At the PET-OMat-S (machine-learned potential) level, monoclinic U₂CoS₅ [C2/c, No. 15] ((001)-plane biaxial strain: +4.5%, cell clamped out of plane) shows a strain-induced change in total energy of 32.37 meV atom⁻¹ and a ⟨σ∥⟩ (tension positive) of 5.366 GPa.

According to hybrid DFT (HSE06), cubic YN₂ [Fm3̄m, No. 225] has a near-Fermi-level density of states (DOS, window half-width ≈ 0.2 eV) of 0.813 states/eV per atom and an average Fermi velocity of 5.226 10⁵ m/s.

According to TASK, orthorhombic Cd₄SSe₂Te [Amm2, No. 38] (2 GPa) has a calculated band gap of 1.56 eV.

According to hybrid DFT (HSE06), monoclinic Ga₆AlN₂As₅ [Cm, No. 8] (in the unit cell of Ga₆AlN₂P₅) has a calculated band gap of 1.13 eV.

According to HSE06@PBE, rhombohedral LaTlS₂ [R3̄m, No. 166] has a calculated Eg^dir of 3.152 eV.

According to DFT (PBEsol), Rb2InBiBr6 [R3] has an average electron effective mass of 0.33 mₑ.

According to mBEEF, tetragonal UAu₂Si₂ [P4/nmm, No. 129] (remark: not the ground state; doubtful: it includes the strain energy of another functional's geometry) has a heat of formation of -0.12 eV atom⁻¹.

According to MGGAC, monoclinic Ti₂Hf₂O₇ [C2/m, No. 12] (in the unit cell of Lu₂Hf₂O₇) has a maximum atom-resolved spin moment of 0.927 μ_B.